Calculated properties

[optB88-vdW] CrB-type YGe, uniaxial [100] strain of -3.6%: minimum optical phonon frequency ω_min at the Γ point (imaginary modes negative) = 89.79 cm⁻¹
[PET-OMat-S (machine-learned potential)] Zr3In2Zn [P4/mmm]: minimum optical phonon frequency ω_min at the Γ point (imaginary modes negative) = 69.47 cm⁻¹
[r²SCAN] CaWF6 [P312] (remark: doubtful: differences from other cells or methods may come from unequal k-meshes, smearings or other settings): minimum optical phonon frequency ω_min at the Γ point (imaginary modes negative) = 74.22 cm⁻¹
[MEAM (force field)] B19 VPt: minimum optical phonon frequency ω_min at the Γ point (imaginary modes negative) = 88.41 cm⁻¹